Calculated properties

compound, symmetry, system, functional, remark, result
alpha-Co, No. 194, "substitutional platinum atom (PtCo), 6.25% Pt", r²SCAN, -, DOS within ~0.4 eV of EF 0.786 states/eV per atom; spin polarisation of the electronic states near the Fermi level -69.15 %; net magnetic moment of the simulation cell (spin only) 26.53 μB; highest spin moment of any atom 1.819 μB
trigonal WMo3N4, No. 164, "bismuth substituting for tungsten (BiW), 1 in 4", GGA-PBE, -, DOS within ~0.4 eV of EF 0.413 states/eV per atom
orthorhombic Pt5Ga3, No. 65, "silicon substituting for gallium (SiGa) (next to 2 Ga and 10 Pt), 1 in 12", vdW-DF-cx, -, DOS within ~0.4 eV of EF 0.316 states/eV per atom
ScTiN2, P4/mmm, -, GGA-PBE, -, DOS within ~0.4 eV of EF 0.292 states/eV per atom; highest Γ-point phonon frequency of the simulation cell 583.3 cm-1
L10 NiPt, P4/mmm, "Pd substituting for Pt, 1 in 16", r²SCAN, -, DOS within ~0.4 eV of EF 1.018 states/eV per atom; spin polarisation of the electronic states near the Fermi level -58.89 %; net magnetic moment of the simulation cell (spin only) 20.19 μB; highest spin moment of any atom 0.918 μB
In5P3Bi2, I-4m2, -, rVV10, doubtful, DOS within ~0.4 eV of EF 0.110 states/eV per atom
hcp Ag, P63/mmc, -, r2SCAN+D3(BJ), -, DOS within ~0.4 eV of EF 0.266 states/eV per atom
Mo6GaSb, Pm-3, -, PW91, -, DOS within ~0.4 eV of EF 0.554 states/eV per atom
TaMoSe2Te2, P3m1, "Bi substituting for Te (next to 3 Mo), under +1.2% of biaxial strain in the (0001) plane, 25% Bi", GGA-PBE, doubtful, DOS within ~0.4 eV of EF 0.594 states/eV per atom
ScAu3, P63/mmc, "neutral Au vacancy, 24-atom cell", GGA-PBE, -, DOS within ~0.4 eV of EF 0.537 states/eV per atom
trigonal CrMoN2, No. 156, "carbon substituting for nitrogen (CN) (site 1 of 4), 6.25% C", LDA, doubtful, DOS within ~0.4 eV of EF 0.558 states/eV per atom
rhombohedral In3Ga2AsSb4, No. 160, "lead substituting for indium (PbIn) (site 1 of 3), 11.1% Pb", LDA, -, DOS within ~0.4 eV of EF 0.130 states/eV per atom